bond-breaking step RuO₂* → RuO* + oxygen adatom on ruthenium (0001) with a preadsorbed CO density of 3.9 nm⁻², A = 1.02 nm² / harmonic transition-state theory on rev-vdW-DF2 (remark: this method missed its lab check on clean surfaces' barriers; any barrier to entering the layer is left out) / log10 of the reactive sticking probability at 300 °C, assuming no blocking by the layer 0.0
reaction AlH3(N(CH3)3)* → AlH3* + N(CH3)3* on Mo(110) precovered with 10.7 F per nm², A = 1.12 nm² / harmonic transition-state theory on optB88-vdW//rev-vdW-DF2 (remark: the same calculation in rev-vdW-DF2 missed its lab check on clean surfaces' barriers; the layer has a lower arrangement that the search missed; the barrier may be too high, as the path starts above the reactants' lowest state; the layer rearranges into a higher form than its reference, and a lower one may exist; only an estimate, as no saddle converged; may be too fast, as any rise to the separated fragments isn't counted) / log10 of the reactive sticking probability at 300 °C, assuming no blocking by the layer 0.0